Ru(CO)₂ adsorbed on Ru(0001) already carrying 9.8 O adatoms per square nanometre, slab area 1.02 × 10⁻¹⁴ cm² per cell by RPBE//rev-vdW-DF2 (remark: the same calculation in rev-vdW-DF2 missed its lab check on clean surfaces; a ligand is bound by another atom than usual) => E_ads − E_ads(clean surface), positive if weaker 0.76 eV